When a neutral phosphorus monovacancy in Al3As2GaP2 (space group Cmm2, #35) (32-atom host supercell, chemical potentials taken from the elemental phases) is calculated with DFT-PBEsol (remark: doubtful), the defect formation energy is 3.93 eV.